AgCu [P3m1, trigonal], -2.25% biaxial strain in the (11-20) plane, other dimensions held by r2SCAN -> average DOS within approximately ±0.2 eV of the Fermi level 0.266 states/eV per atom, mean magnitude of the group velocity on the Fermi surface 11.88 10⁵ m/s, mean biaxial stress (tension positive) -6.895 GPa